{"formula": "C atom in an interstitial site of the asymmetric 86° (8 -9 1 5)/(4 -3 -1 -15) GB in hcp Ru", "case": "84 sites prescreened with a machine-learned potential, this one at rank 2 from the most stable, 0.97 solute atoms per square nanometre", "xc": "PBEsol + Landauer transport", "remark": "the same calculation in r2SCAN missed its lab check on pure metals' clean boundaries", "increase in resistance-area product over the clean boundary [fΩ m²]": -0.003, "RA [fΩ m²]": 0.813, "⟨R⟩ for electrons impinging from the (8 -9 1 5) grain [%]": 54.1, "⟨R⟩ for electrons impinging from the (4 -3 -1 -15) grain [%]": 60.0, "areal Landauer conductance [×10¹⁵ S/m²]": 0.7015}
{"formula": "atomic Cl adsorbed on bare Au(111)", "case": "coverage 0.86 per nm²", "xc": "RPBE", "remark": "the real surface's reconstruction is left out", "shortest Cl_ads–Au_surf bond distance [Å]": 2.70}
{"formula": "OH-covered monoclinic HfO2(-111) (2.3 terminal OH nm⁻², 2.3 bridging OH nm⁻²)", "case": "band of the symmetric C-H stretch of CH3 bonded to Si (the lower in wavenumber of 2 such; one mode per cell) at the reacting site after the step O-H* + SiMe2(NMe2)2 → O-SiMe2(NMe2)* + HNMe2, lateral cell size 1.3 nm²", "xc": "rev-vdW-DF2", "remark": "such values missed their lab check in r2SCAN+rVV10; the product may have lower forms", "ω_harm [cm-1]": 2901}
{"formula": "hydroxylated m-ZrO2(-111), bridging OH coverage 4.5 nm⁻²", "case": "reaction [C2H3O2]* + MoO2Cl2 → Cl* + [C2H3O2]MoO2Cl* at a full inhibitor layer of acetic acid (bound by AcOH + OH* → C2H3O2* + H2O; 4.5 per nm²), less one molecule per cell,, supercell area 1.33 nm², p_gas = 10 Pa", "xc": "transition-state theory on r²SCAN+rVV10", "remark": "not checked against measurements; from a constrained structure, not a true saddle; the constraint may raise the top; with estimated vibrations", "log10 of the pre-exponential factor for the reaction from the adsorbed state in s⁻¹ at 400 °C": 13.2, "log10[k(400 °C)/s⁻¹] for the adsorbed precursor state reacting": -1.3}